Calculated properties

Calculations on hydroxylated monoclinic ZrO2(001) with a bridging OH coverage of 7.5 per nm², in which 5.6 OH per nm² have been replaced by F (surface unit cell of 1.07 nm²) with r2SCAN+rVV10 (remark: from a provisional projection) yield a back-bond strength as mean ICOHP before modification, Zr–O bonds that stay intact at surface Zr bonding to 1 added F of -4.35 eV and a mean ICOHP of the intact Zr–O back bonds after modification, for surface Zr bonded to 1 added F of -4.37 eV.

Calculations on OH-terminated β-Ga2O3(010) (5.8 terminal and 5.8 bridging groups per nm²) with 5.8 HF adsorbed per nm² (surface unit cell of 1.37 nm²) with r2SCAN+rVV10 (remark: from a provisional projection; the starting surface has a lower form) yield a back-bond strength as mean ICOHP before modification, Ga–O bonds that stay intact at surface Ga bonding to 2 added F of -4.82 eV and a mean ICOHP of the intact Ga–O back bonds after modification, for surface Ga bonded to 2 added F of -4.53 eV.

Calculations on hexagonal La2O3(0001), initially bare, with 3.3 O per nm² each replaced by 2 Br (surface unit cell of 1.20 nm²) with r2SCAN+rVV10 (remark: a rebuilt layer, which a real surface needn't reach; from a provisional projection) yield a back-bond strength as mean ICOHP before modification, La–O bonds that stay intact at surface La bonding to 3 added Br of -2.80 eV and a mean ICOHP of the intact La–O back bonds after modification, for surface La bonded to 3 added Br of -4.32 eV.